## melilite-type Eu2P3N7
r2SCAN results
electron occupation of the 5d subshell per europium atom: 1.3
DOS-weighted average of E − EF over occupied Eu 5d states: -3.18 eV
electron occupation of the 4f subshell per europium atom: 6.3
DOS-weighted average of E − EF over occupied Eu 4f states: -1.17 eV
electron occupation of the 3p subshell per phosphorus atom: 1.4
DOS-weighted average of E − EF over occupied P 3p states: -6.64 eV

## ordered Ba0.75Sr0.25 (No. 10)
r2SCAN results
N(EF): 0.82 per eV per atom

## Sc10Ge3As3 (P-62m)
r2SCAN results
Vzz at the Ge nucleus: 7.17 ×10²¹ V/m²
germanium electric field gradient (EFG) asymmetry parameter: 0.08
magnitude of CQ(Ge): 34.0 MHz
Ge NQR frequency ν_NQR (highest line): 5.66 MHz
Vzz at the As nucleus: 6.14 ×10²¹ V/m²
arsenic electric field gradient (EFG) asymmetry parameter: 0.17

## C16H14N2O5 (No. 2)
r2SCAN+rVV10 results
electron m* at 10° relative to [101]: 4.1 m0
electron m* at 20° relative to [11−1]: 7.0 m0
electron m* at 16° relative to [1−10]: 16 m0

## Hf2Ag (No. 139)
r2SCAN results
reflectance at a wavelength of 450 nm: 53 %
reflectance at a wavelength of 550 nm: 48 %
reflectance at a wavelength of 633 nm: 54 %
reflectance at a wavelength of 650 nm: 55 %

## Y8CAs3Se3 (No. 166)
r2SCAN+rVV10 results
ε2^inter(0.5 eV): 29
ε2^inter(0.75 eV): 11
ε2^inter(1 eV): 4.3
ε2^inter(1.25 eV): 5.7
ε2^inter(1.5 eV): 5.0
ε2^inter(2 eV): 3.2

## Cu2ZrTeSeS (No. 12)
r2SCAN results
ε2^inter(3 eV): 9.4
ε2^inter(5 eV): 8.4

## KBaTaS4 (No. 11)
r2SCAN+rVV10 results
electron occupation of the 3p subshell per potassium atom: 6.0
centre of gravity of the occupied K 3p states with respect to the top of the valence band: -12.67 eV
electron occupation of the 5p subshell per barium atom: 6.0
centre of gravity of the occupied Ba 5p states with respect to the top of the valence band: -11.77 eV
electron occupation of the 5d subshell per tantalum atom: 3.7
electron occupation of the 3p subshell per sulfur atom: 4.8

## CaY2CBi (No. 123)
r2SCAN results
DOS-weighted average of E − EF over occupied Bi 6p states: -3.39 eV

## HgInS (No. 12)
r2SCAN+rVV10 results
electron occupation of the 5d subshell per mercury atom: 10
centre of gravity of the occupied Hg 5d states with respect to the top of the valence band: -5.93 eV
electron occupation of the 5s subshell per indium atom: 1.1
centre of gravity of the occupied In 5s states with respect to the top of the valence band: -5.89 eV
electron occupation of the 5p subshell per indium atom: 1.7
electron occupation of the 3p subshell per sulfur atom: 4.7

## LiTlPaSe3 (No. 11)
r2SCAN+rVV10 results
electron effective mass for density of states calculations: 4.7 m0
CB effective density of states at 300 K: 2.6e+20 cm⁻³
splitting between the lowest CB and the next like-spin CB: 0.04 eV
m*_DOS,h: 20 m0
VB effective density of states at 300 K: 2.2e+21 cm⁻³
splitting between the top valence band and the next same-spin band: 0.05 eV

## MgAlTiS4 (Imma)
r2SCAN results
electron occupation of the 3p subshell per aluminum atom: 1.7
electron occupation of the 3d subshell per titanium atom: 2.6
centre of gravity of the occupied Ti 3d states with respect to the top of the valence band: -2.65 eV
electron occupation of the 3p subshell per sulfur atom: 4.9
centre of gravity of the occupied S 3p states with respect to the top of the valence band: -3.71 eV